DFT results

Formula & Symmetry & System & Method & Remark & Hole effective mass (harmonic mean over directions) [m_0] \\
\hline
Ta2O5 & Cmmm & +1.5% uniaxial strain along [010] & GLLB-SC & - & 2.201 \\
Ga3Se2S & - & 2D sheet & DFT-PBE & doubtful & 8.880 \\